DFT results

We ran r2SCAN+rVV10 on PtS₆SnZr [P3m1] and found that its harmonic average of the effective mass of holes over crystal directions is 1.393 m_0.
When BaBiCsHg [F4̄3m] is calculated with HSE06 hybrid DFT, the calculated direct band gap is 1.363 eV and the harmonic average of the effective mass of holes over crystal directions is 0.379 m_0.
We ran PET-MAD-S 1.6 (machine-learned potential) on Cd₄Se₂Te₃Zn [Cm] and found that its formation energy is -0.64 eV atom⁻¹.
We ran GGA-PBEsol on Ca₈GeP₈Sn₃ [P1] and found that its ρ_calc is 3.330 g cm⁻³, its average nearest-neighbour interatomic distance is 2.634 angstrom, its a is 6.948 angstrom, its lattice constant b is 8.230 angstrom, its length of lattice vector c is 9.295 angstrom and its Ca-site bond distance averaged over the first neighbor shell is 3.190 angstrom.